Calculated properties

## TlTeH in P-1
LDA results
V/N: 26 A^3/atom